First-principles data

Task: estimate the r²SCAN result for HfTiZr₂O₈ (space group P1, No. 1) (remark: doubtful: it includes the strain energy of another functional's geometry).
Answer: energy of mixing from HfZrO4 and TiZrO4 in the Pc structure 14.64 meV/atom